Computed values

formula  case  functional  remark  result
OH-terminated α-cristobalite SiO2(101), 4.9 single SiOH/nm²  reaction O-InMe2* + H2O → O-InMe(OH)* + CH4 (co-reactant's ligand exchange; following O-H* + InMe3 → O-InMe2* + CH4; the grafted In is bonded to one O and one OH of the surface), lateral cell area of 1.63 nm²  transition-state theory on ωB97M-V//r2SCAN+rVV10 with a CCSD(T) cluster correction  r2SCAN+rVV10 missed its lab check on barriers  log10 of the rate of crossing the barrier in s⁻¹ (from the gas at 1 Torr, per free site, 100 °C) -6.0; log10 of the rate of crossing the barrier in s⁻¹ (from the gas at 1 Torr, per free site, 200 °C) -4.3; log10 of the rate of crossing the barrier in s⁻¹ (from the gas at 1 Torr, per free site, 300 °C) -3.2; log10 of the rate of crossing the barrier in s⁻¹ (from the gas at 1 Torr, per free site, 400 °C) -2.4; log10 of the rate constant of crossing the barrier in s⁻¹ (from the adsorbed state, 100 °C) -3.5; log10 of the rate constant of crossing the barrier in s⁻¹ (from the adsorbed state, 200 °C) 0.1
unpassivated, adsorbate-free Si(001) surface, 2×1  reaction SiH3CH3(g) → SiH2CH3* + H* (dissociative adsorption) at neighbouring atoms of two dimers in one row (bare Ge and bare Ge), lateral cell area of 2.36 nm²  transition-state theory on RPBE//r2SCAN+rVV10  r2SCAN+rVV10 missed its lab check on barriers; a state with two lone dangling bonds may have a lower, spin-polarized form  log10 of the rate of crossing the barrier in s⁻¹ (from the gas at 1 Torr, per free site, 400 °C) -3.8; log10 of the rate of crossing the barrier in s⁻¹ (from the gas at 1 Torr, per free site, 600 °C) -2.4; log10 of the rate of crossing the barrier in s⁻¹ (from the gas at 1 Torr, per free site, 800 °C) -1.5; log10 of the rate of crossing the barrier in s⁻¹ (from the gas at 1 Torr, per free site, 1000 °C) -0.9
H/Si(110)  reaction SiH4(g) + H* → SiH3* + H2(g) (exchange with a surface group; the molecule's Si atom gives one of its own H atoms to the leaving group, and takes the surface's) at a surface Si atom, lateral cell area of 1.25 nm²  transition-state theory on HSE06-D3(BJ)//r2SCAN+rVV10  not checked against measurements  log10 of the rate of crossing the barrier in s⁻¹ (from the gas at 1 Torr, per free site, 400 °C) -10.7; log10 of the rate of crossing the barrier in s⁻¹ (from the gas at 1 Torr, per free site, 600 °C) -6.9; log10 of the rate of crossing the barrier in s⁻¹ (from the gas at 1 Torr, per free site, 800 °C) -4.4; log10 of the rate of crossing the barrier in s⁻¹ (from the gas at 1 Torr, per free site, 1000 °C) -2.7
H-passivated Ge(100)-(2×1), each dimer atom bonded to one H  reaction Ge-H* + AlMe3 → Ge-AlMe2* + CH4 (ligand exchange on a hydrogen-ended surface), lateral cell area of 1.28 nm²  transition-state theory on ωB97M-V//r2SCAN+rVV10 with a CCSD(T) cluster correction  not checked against measurements  log10 of the rate of crossing the barrier in s⁻¹ (from the gas at 1 Torr, per free site, 100 °C) -6.6; log10 of the rate of crossing the barrier in s⁻¹ (from the gas at 1 Torr, per free site, 200 °C) -5.1; log10 of the rate of crossing the barrier in s⁻¹ (from the gas at 1 Torr, per free site, 300 °C) -4.1; log10 of the rate of crossing the barrier in s⁻¹ (from the gas at 1 Torr, per free site, 400 °C) -3.4; log10 of the rate constant of crossing the barrier in s⁻¹ (from the adsorbed state, 100 °C) -1.6; log10 of the rate constant of crossing the barrier in s⁻¹ (from the adsorbed state, 200 °C) 1.5
F/NH-terminated β-Si3N4(0001) (6.0 F/nm², 6.0 NH/nm²)  ligand transfer F* + Al(CH3)3 → CH3* + AlF(CH3)2, which hands CH3 to a top Si atom (originally bonded to 3 N and 1 F), A = 1.50 nm² per surface cell  transition-state theory on HSE06-D3(BJ)//r2SCAN+rVV10  r2SCAN+rVV10 missed its lab check on barriers; a higher saddle may lie on the way  log10 of the rate of crossing the barrier in s⁻¹ (from the gas at 1 Torr, per free site, 150 °C) -11.8; log10 of the rate of crossing the barrier in s⁻¹ (from the gas at 1 Torr, per free site, 250 °C) -9.8; log10 of the rate of crossing the barrier in s⁻¹ (from the gas at 1 Torr, per free site, 350 °C) -8.5; log10 of the rate constant of crossing the barrier in s⁻¹ (from the adsorbed state, 150 °C) -7.2; log10 of the rate constant of crossing the barrier in s⁻¹ (from the adsorbed state, 250 °C) -3.8; log10 of the rate constant of crossing the barrier in s⁻¹ (from the adsorbed state, 350 °C) -1.4
clean (2×4)-reconstructed (001) surface of InP with mixed dimers  reaction H2O(g) → OH* + H* (dissociative adsorption; OH goes to the In atom and H to the P atom) at the two atoms of one dimer (bare In and bare P), lateral cell area of 2.77 nm²  transition-state theory on RPBE//r2SCAN+rVV10  r2SCAN+rVV10 missed its lab check on barriers  log10 of the rate of crossing the barrier in s⁻¹ (from the gas at 1 Torr, per free site, 400 °C) -1.7; log10 of the rate of crossing the barrier in s⁻¹ (from the gas at 1 Torr, per free site, 550 °C) -0.9; log10 of the rate of crossing the barrier in s⁻¹ (from the gas at 1 Torr, per free site, 700 °C) -0.3
stepped (000-1) surface of 4H-SiC (bilayer step height), all other surface sites capped by H  reaction H2(g) + Cl* → H* + HCl(g) (exchange with a surface group; the two bonds swap partners) at a surface Si atom at a step's edge, H on an adjacent Si, 2.62 nm² surface cell  transition-state theory on ωB97M-V//r2SCAN+rVV10 with a CCSD(T) cluster correction  not checked against measurements  log10 of the rate of crossing the barrier in s⁻¹ (from the gas at 1 Torr, per free site, 1100 °C) -5.3; log10 of the rate of crossing the barrier in s⁻¹ (from the gas at 1 Torr, per free site, 1350 °C) -3.7; log10 of the rate of crossing the barrier in s⁻¹ (from the gas at 1 Torr, per free site, 1600 °C) -2.4
chlorinated monoclinic HfO2(-111), with 9.2 Cl per nm²  ligand transfer Cl* + Hhfac → hfac* + HCl, which hands hfac to a top Hf atom (originally bonded to 4 O and 3 Cl), 1.31 nm² cell  transition-state theory on HSE06-D3(BJ)//r2SCAN+rVV10  r2SCAN+rVV10 missed its lab check on barriers; a lower path may exist; includes the strain of a crowded layer; the saddle may be that of another motion  log10 of the rate of crossing the barrier in s⁻¹ (from the gas at 1 Torr, per free site, 150 °C) -10.6; log10 of the rate of crossing the barrier in s⁻¹ (from the gas at 1 Torr, per free site, 250 °C) -8.6; log10 of the rate of crossing the barrier in s⁻¹ (from the gas at 1 Torr, per free site, 350 °C) -7.2; log10 of the rate constant of crossing the barrier in s⁻¹ (from the adsorbed state, 150 °C) -3.5; log10 of the rate constant of crossing the barrier in s⁻¹ (from the adsorbed state, 250 °C) -0.4; log10 of the rate constant of crossing the barrier in s⁻¹ (from the adsorbed state, 350 °C) 1.6
otherwise clean GaAs(001)-c(4×4)α  reaction AsH3(g) + CH3* → AsH2* + CH4(g) (exchange with a surface group; the molecule's H atom bonds to the surface group's C atom, and the rest of the molecule stays on the surface) at a surface Ga atom, a neighbouring As bears H, the dimer is the middle one of its block, 1.28 nm² cell  transition-state theory on HSE06-D3(BJ)//r2SCAN+rVV10  not checked against measurements  log10 of the rate of crossing the barrier in s⁻¹ (from the gas at 1 Torr, per free site, 400 °C) -3.5; log10 of the rate of crossing the barrier in s⁻¹ (from the gas at 1 Torr, per free site, 550 °C) -2.4; log10 of the rate of crossing the barrier in s⁻¹ (from the gas at 1 Torr, per free site, 700 °C) -1.7; log10 of the rate constant of crossing the barrier in s⁻¹ (from the adsorbed state, 400 °C) 1.8; log10 of the rate constant of crossing the barrier in s⁻¹ (from the adsorbed state, 550 °C) 3.6; log10 of the rate constant of crossing the barrier in s⁻¹ (from the adsorbed state, 700 °C) 4.9